HLE16 run on monoclinic HgCdMgTe3 in Cm finished: me* = 0.15 m_e
MS0 run on monoclinic La2Sr2O2Te3 in C2/m finished: me* = 0.53 m_e
DFT (r2SCAN) run on cubic IrCaCsH6 in F-43m finished: me* = 0.95 m_e
TM run on cubic Ra2NaO6I in Fm-3m finished: me* = 0.43 m_e
SCAN run on orthorhombic InScY2N4 in Cmmm finished: me* = 0.31 m_e
DFT (r2SCAN) run on orthorhombic AgInSrSe3 in Cmcm finished: me* = 0.11 m_e
DFT (r2SCAN) run on tetragonal Sc2GeS in I-42d finished: me* = 2.08 m_e
r2SCAN+rVV10+SOC run on monoclinic ZnHgMg2SeTe3 in Cm finished: me* = 0.09 m_e